compound, functional, remark, result
"Se substituted for Ge in an amorphous Ti0.50(Si,Ge)0.50 contact layer on Si0.5Ge0.5 (wide sample 7, site 12, 4 Ti and 2 Ge neighbors)", "r²SCAN (our DFT code, on VASP's structure)", -, segregation energy from the bulk -2.20 eV; shift of the electron barrier -0.0743 eV
O-covered Pd(111) under a strain of -1.5%, "BEEF-vdW (VASP, free layers: 2, k points: 12, layers: 6)", -, O adsorption energy at 1/4 ML -1.03 eV; change in work function at 1/4 ML 0.63 eV
"P for Si in plane 2 (site 1, with 3 Ge and 1 Si as neighbours) at a contact of amorphous Ti0.50(Si,Ge)0.50 on Si0.5Ge0.5, sample 4", "a tunnelling model on r²SCAN (VASP, relaxed)", -, log10 of the contact resistivity in Ω cm² -9.24
"interfacial Ga hopping in Si(110)/SiO2 (model A, path Si⁰-Si¹⁺-O, entry 60: r(Si-Si) = 2.45 Å, θ(Si-O-Si) = 150°)", HSE06 hybrid DFT, -, formation energy relative to the atom in crystalline Si 2.28 eV; migration barrier 0.174 eV
"Sb_Si at the a-Ti0.50Si0.50/Si contact (sample 15, plane 2, site 4, neighbours: 1 Ti, 4 Si)", HSE06 + SOC, -, segregation energy from the bulk -0.697 eV; shift of the electron barrier -0.290 eV
Ru (10-11) GB with C segregated to interstitial site 1 and O to interstitial site 2, r2SCAN meta-GGA, -, segregation energy per defect -0.916 eV; boundary energy -1.65 J/m²; excess volume 0.920 Å; specific resistance 1.397 fΩ m²
Ru (11-24) GB with P segregated to interstitial site 1 and B to interstitial site 2, PET-MAD (a learned potential), -, segregation energy per defect -2.11 eV; boundary energy -0.395 J/m²; excess volume 0.672 Å
Si-doped Ir Σ9(221) grain boundary (interstitial site 1), "PET-MAD (a learned potential, grain ang: 20, relaxed ang: 14)", -, segregation energy per defect -0.764 eV; excess volume 0.704 Å
"Sb substituting for Ge in plane 5 (site 3, 2 Ge and 2 Si neighbors) at the a-Ti0.50(Si,Ge)0.50/Si0.5Ge0.5 interface, sample 2", "r²SCAN (VASP, relaxed, k points: 4, spin orbit: False)", -, segregation energy from the bulk -0.255 eV; shift of the electron barrier -0.679 eV; volume added by the dopant 8.05 Å³
Σ19(116) grain boundary in Mo (structure 2) with vacancies at both the loose and the tight site, "r²SCAN (our DFT code, on a learned potential's structure)", -, specific resistance 0.8223 fΩ m²
oxygen on a monolayer of Re on Pt on Re(0001) at -2% strain, r²SCAN (our DFT code), may be unconverged, change in work function at 1/4 ML -0.10 eV
oxygen adsorbed on a single atomic layer of iridium over silver on palladium (111), PET-MAD (a learned potential), -, O adsorption energy at 1/4 ML -3.96 eV; O adsorption energy from 1/4 to 1/2 ML -3.04 eV; O adsorption energy from 1/2 to 1 ML -1.64 eV; upright O vibration at 1/4 ML 518 cm⁻¹
"Ga impurity occupying the Si site with 1 Ti, 1 Ge and 3 Si neighbours at the interface between Si0.5Ge0.5 and amorphous Ti0.50(Si,Ge)0.50 (plane 1, site 2, wide sample 9)", "r²SCAN (VASP, relaxed)", -, segregation energy from the bulk -0.522 eV; shift of the electron barrier 0.0466 eV; volume added by the dopant -0.478 Å³
"boron impurity occupying silicon site 1 in plane 3, surrounded by 4 Si, at an amorphous Ti0.50Si0.50 contact on silicon (sample 9)", "a tunnelling model on r²SCAN (VASP, relaxed)", -, log10 of the contact resistivity in Ω cm² -8.98
O on Nb(110) exposed to 100 L O2 at 300 K, kinetic Monte Carlo on PET-MAD (a learned potential), -, oxygen coverage 0.87 ML
"Si(110)/SiO2 interface (model C) with an atom of phosphorus migrating along Si³⁺–O–Si⁴⁺ (bridge 1, bridging angle 123°)", PET-MAD (a learned potential), -, formation energy relative to the atom in crystalline Si 3.38 eV; energy change in the hop 0.121 eV